Computed values

Q: What does r2SCAN on HSE06 geometries give for a defect pair of P at the C position and vanadium at the Si position in 4H-carborundum (4H polytype, charge 0, spin 1, on the quasi-cubic site of C and the quasi-cubic site of Si, about C3v symmetry, nucleus: C with 4 Si at 1.93 to 1.94 Å and 1 V at 2.47 Å, 2.47 Å from the atom with the most spin) (remark: in a test radical the isotropic part was over 25% off the all-electron value)?
A: The isotropic HFCC for ¹³C is 0.02 MHz and the dipolar part of the ¹³C hyperfine interaction, (A∥ − A_iso)/2 is 0.18 MHz.

Q: What does r2SCAN on HSE06 geometries give for C on O's site next to W on Hf's site in monoclinic HfO2 [P21/c] (charge +1, spin 1/2, on the O site with 4 Hf at a mean 2.20 Å, about C1 symmetry, nucleus: C with 1 W at 1.91 Å and 3 Hf at 2.33 to 2.44 Å, part of the defect and with the most spin) (remark: this charge is never the stable one; in a test radical the isotropic part was over 25% off the all-electron value)?
A: The isotropic HFCC for ¹³C is 87.8 MHz and the dipolar part of the ¹³C hyperfine interaction, (A∥ − A_iso)/2 is 57.4 MHz.